Simulation summary

bare Ru(0001) against SiOCH (modelled by methylated amorphous SiO2 with 2.8 Si-CH3 and 1.4 OH per nm²), initial uptake of tricarbonyl(2,3-dimethylbutadiene)ruthenium after the inhibitor (dimethylamino)trimethylsilane (100 Pa; a layer with a one-molecule gap in each cell wherever it stays, which leaves SiOCH with none), under 10 Pa of precursor by transition-state theory on r2SCAN+rVV10 (no better than guessing on published processes) (remark: this method missed its lab check on sticking probabilities; first steps on ideal surfaces, not a film's selectivity; one patch of a glass that a learned potential made; the slab may have a lower form; this approach missed its lab check on selectivity; uptake on Ru(0001) may be too high; uptake on SiOCH may be too low) → log10 of the uptake rate on Ru(0001) over that on SiOCH (150 °C) 13.3